Computed values

At the HSE06 level, the inner-shell 2p3/2 electrons of P atoms in Zn2InPN4 (Pmn2_1) shows a core-electron binding energy (CEBE) measured from the VB top of 130.27 eV.

At the HSE06 level, the inner-shell 3d5/2 electrons of In atoms in InAlP2 (I-42d) shows a core-electron binding energy (CEBE) measured from the VB top of 440.89 eV.

According to HSE06, the inner-shell 3d5/2 electrons of Ba atoms in Ba6Ni5O15 (R32) has a core-electron binding energy (CEBE) measured from the VB top of 773.39 eV.

According to HSE06, the Ba 3d5/2 core level of Ba4P2O (Cmce) has a core-electron binding energy (CEBE) measured from the VB top of 775.25 eV.

According to HSE06, the inner-shell 1s electrons of O atoms in A-type lanthanum(III) oxide has a core-electron binding energy (CEBE) measured from the VB top of 525.81 eV.

At the r2SCAN level, the inner-shell 1s electrons of O atoms in silver aluminium oxide (AgAlO2) (P6_3/mmc) (reference: IrO2, in space group 136) shows a core-electron binding energy (CEBE) measured from the VB top of 529.26 eV, a core-electron binding energy shift (ΔCEBE) of -0.74 eV, a core-level shift in the initial-state approximation of -2.51 eV and a core-hole screening contribution to the binding energy shift of 1.77 eV.

According to r2SCAN, the inner-shell 2p electrons of S atoms in Ag4HgGe2S7 (Cc) (reference: 2H-TaS2, in space group 194) has a core-electron binding energy (CEBE) measured from the VB top of 161.44 eV, a core-electron binding energy shift (ΔCEBE) of 0.63 eV, a core-level shift in the initial-state approximation of 0.25 eV and a core-hole screening contribution to the binding energy shift of 0.38 eV.

According to r2SCAN, the Si 2p core level of SiO2 (Ibam) (reference: silicon, in space group 227) has a core-electron binding energy (CEBE) measured from the VB top of 100.06 eV, a core-electron binding energy shift (ΔCEBE) of 1.27 eV, a core-level shift in the initial-state approximation of -1.50 eV and a core-hole screening contribution to the binding energy shift of 2.77 eV.

According to HSE06, the inner-shell 2p3/2 electrons of Si atoms in orthorhombic magnesium silicon nitride (Pna2_1) has a core-electron binding energy (CEBE) measured from the VB top of 98.64 eV.

At the HSE06 level, the inner-shell 3d5/2 electrons of As atoms in Al8SbAs7 (F-43m) shows a core-electron binding energy (CEBE) measured from the VB top of 39.75 eV.

At the r2SCAN level, the inner-shell 2p electrons of P atoms in ZnIn4P4S (R3m) (reference: CoP, in space group 62) shows a core-electron binding energy (CEBE) measured from the VB top of 127.74 eV, a core-electron binding energy shift (ΔCEBE) of -1.76 eV, a core-level shift in the initial-state approximation of -2.14 eV and a core-hole screening contribution to the binding energy shift of 0.38 eV.

According to HSE06, the Hf 4f7/2 core level of Hf2Pd2AlSb (I-42d) has a core-electron binding energy (CEBE) measured from the VB top of 14.98 eV.

According to HSE06, the P 2p3/2 core level of Ga4As3P (P-43m) has a core-electron binding energy (CEBE) measured from the VB top of 128.26 eV.

At the HSE06 level, the Nb 3d5/2 core level of R-Nb2O5 (C2/m) shows a core-electron binding energy (CEBE) measured from the VB top of 203.25 eV.

According to r2SCAN, the inner-shell 3d electrons of Ba atoms in BaMn2(P2O7)2 (P-1) (reference: barium, in space group 229) has a core-electron binding energy (CEBE) measured from the VB top of 779.58 eV, a core-electron binding energy shift (ΔCEBE) of -0.92 eV, a core-level shift in the initial-state approximation of -3.28 eV and a core-hole screening contribution to the binding energy shift of 2.37 eV.

According to r2SCAN, the Ag 3d core level of delafossite AgRhO2 (R-3m) (reference: silver, in space group 225) has a core-electron binding energy (CEBE) measured from the VB top of 367.89 eV, a core-electron binding energy shift (ΔCEBE) of -0.41 eV, a core-level shift in the initial-state approximation of -0.81 eV and a core-hole screening contribution to the binding energy shift of 0.40 eV.